CaSnO3/KNbO3 interface, pseudomorphic on CaSnO3(001)
functional: a dielectric-dependent hybrid + SOC
remark: this method failed a lab check: barrier for electrons
ΔEc (KNbO3 relative to CaSnO3): -1.278 eV